Task: estimate the r2SCAN result for tetragonal Co-Ni-Pd compound CoNiPd (space group #107).
Answer: electrons per atom (filled shells, Co 3d) 7.7, band centre from the Fermi level (filled shells, Co 3d) -2.84 eV, electrons per atom (filled shells, Ni 3d) 8.8, band centre from the Fermi level (filled shells, Ni 3d) -2.13 eV, electrons per atom (filled shells, Pd 4d) 9.3 and band centre from the Fermi level (filled shells, Pd 4d) -3.41 eV

Q: What does r2SCAN+U+rVV10 give for monoclinic Cu(NH3)2CO3 (space group #14)?
A: The electrons per atom (filled shells, Cu 3d) is 9.3, the band centre from the valence band top (filled shells, Cu 3d) is -3.32 eV, the electrons per atom (filled shells, C 2p) is 1.4, the band centre from the valence band top (filled shells, C 2p) is -6.32 eV, the electrons per atom (filled shells, O 2p) is 4.8 and the band centre from the valence band top (filled shells, O 2p) is -3.56 eV.

Task: estimate the r2SCAN+rVV10 result for orthorhombic rubidium zinc bromide (RbZnBr3) (space group #36).
Answer: electrons per atom (filled shells, Rb 4p) 6.0, band centre from the valence band top (filled shells, Rb 4p) -9.31 eV, electrons per atom (filled shells, Zn 3d) 10, band centre from the valence band top (filled shells, Zn 3d) -5.38 eV, electrons per atom (filled shells, Br 4p) 5.7 and band centre from the valence band top (filled shells, Br 4p) -1.23 eV

Task: estimate the r2SCAN result for orthorhombic Ba-Ca-Pt-Sn compound BaCaPt2Sn4 (space group #38).
Answer: electrons per atom (filled shells, Sn 5p) 2.9 and band centre from the Fermi level (filled shells, Sn 5p) -3.05 eV

Task: estimate the r2SCAN result for monoclinic titanium molybdenum antimonide (TiMoSb4) (space group #8).
Answer: electrons per atom (filled shells, Sb 5p) 3.3 and band centre from the Fermi level (filled shells, Sb 5p) -3.39 eV

Task: estimate the r2SCAN result for TbVO4 (space group I41/amd).
Answer: electrons per atom (filled shells, Tb 5d) 1.1, band centre from the valence band top (filled shells, Tb 5d) -2.57 eV, electrons per atom (filled shells, V 3d) 2.9, band centre from the valence band top (filled shells, V 3d) -2.98 eV, electrons per atom (filled shells, O 2p) 4.8 and band centre from the valence band top (filled shells, O 2p) -1.91 eV

Q: What does r2SCAN give for monoclinic potassium sodium lanthanum fluoride (K2NaLaF6) (space group #14)?
A: The electrons per atom (filled shells, K 3p) is 6.0, the band centre from the valence band top (filled shells, K 3p) is -9.53 eV, the electrons per atom (filled shells, La 5d) is 1.0, the band centre from the valence band top (filled shells, La 5d) is -1.27 eV, the electrons per atom (filled shells, La 4f) is 0.2 and the band centre from the valence band top (filled shells, La 4f) is -0.50 eV.

Task: estimate the r2SCAN result for tetragonal TiFeCo2Ir2Al2 (space group #115).
Answer: electrons per atom (filled shells, Ti 3d) 2.9, band centre from the Fermi level (filled shells, Ti 3d) -3.04 eV, electrons per atom (filled shells, Fe 3d) 6.5, band centre from the Fermi level (filled shells, Fe 3d) -3.89 eV, electrons per atom (filled shells, Co 3d) 7.9 and band centre from the Fermi level (filled shells, Co 3d) -2.40 eV

Q: What does r2SCAN give for monoclinic strontium copper aluminum selenide (SrCuAlSe3) (space group #11)?
A: The electrons per atom (filled shells, Cu 3d) is 9.8, the band centre from the valence band top (filled shells, Cu 3d) is -2.35 eV, the electrons per atom (filled shells, Al 3p) is 1.7, the electrons per atom (filled shells, Se 4p) is 4.9 and the band centre from the valence band top (filled shells, Se 4p) is -3.43 eV.

Task: estimate the r2SCAN result for monoclinic cesium gold bromide (Cs6Au5Br) (space group #12).
Answer: electrons per atom (filled shells, Cs 5p) 6.0, band centre from the valence band top (filled shells, Cs 5p) -7.67 eV, electrons per atom (filled shells, Au 5d) 10, band centre from the valence band top (filled shells, Au 5d) -1.29 eV, electrons per atom (filled shells, Br 4p) 5.8 and band centre from the valence band top (filled shells, Br 4p) -1.63 eV

Q: What does r2SCAN give for orthorhombic cobalt nickel germanide (CoNiGe) (space group #62)?
A: The electrons per atom (filled shells, Co 3d) is 8.0, the band centre from the Fermi level (filled shells, Co 3d) is -2.07 eV, the electrons per atom (filled shells, Ni 3d) is 8.9, the band centre from the Fermi level (filled shells, Ni 3d) is -2.12 eV, the electrons per atom (filled shells, Ge 4s) is 1.4 and the band centre from the Fermi level (filled shells, Ge 4s) is -10.00 eV.

Task: estimate the r2SCAN result for orthorhombic potassium niobium tungsten oxide (KNbWO6) (space group #46).
Answer: electrons per atom (filled shells, O 2p) 4.9 and band centre from the valence band top (filled shells, O 2p) -2.07 eV

Task: estimate the r2SCAN result for tetragonal cerium nickel phosphide (CeNiP2) (space group #119).
Answer: electrons per atom (filled shells, Ce 5d) 2.5, electrons per atom (filled shells, Ce 4f) 1.1, band centre from the Fermi level (filled shells, Ce 4f) -0.92 eV, electrons per atom (filled shells, Ni 3d) 8.8, band centre from the Fermi level (filled shells, Ni 3d) -2.46 eV and electrons per atom (filled shells, P 3p) 3.5

Task: estimate the r2SCAN result for tetragonal barium platinum sulfide (BaPt2S3) (space group #92).
Answer: electrons per atom (filled shells, Ba 5p) 6.0, band centre from the valence band top (filled shells, Ba 5p) -13.18 eV, electrons per atom (filled shells, Pt 5d) 8.7, band centre from the valence band top (filled shells, Pt 5d) -3.02 eV, electrons per atom (filled shells, S 3p) 4.7 and band centre from the valence band top (filled shells, S 3p) -3.59 eV

Q: What does r2SCAN+rVV10 give for rhombohedral sodium bismuth manganese selenide (Na4Bi3MnSe8) (space group #166)?
A: The electrons per atom (filled shells, Bi 6s) is 2.0, the band centre from the Fermi level (filled shells, Bi 6s) is -10.07 eV, the electrons per atom (filled shells, Bi 6p) is 2.3, the electrons per atom (filled shells, Mn 3d) is 5.3, the band centre from the Fermi level (filled shells, Mn 3d) is -3.22 eV and the electrons per atom (filled shells, Se 4p) is 4.8.

Task: estimate the r2SCAN result for La2Ga (space group Pnma).
Answer: electrons per atom (filled shells, La 5d) 2.2, band centre from the Fermi level (filled shells, La 5d) -1.49 eV, electrons per atom (filled shells, La 4f) 0.1, band centre from the Fermi level (filled shells, La 4f) -0.93 eV, electrons per atom (filled shells, Ga 4s) 1.2 and band centre from the Fermi level (filled shells, Ga 4s) -5.88 eV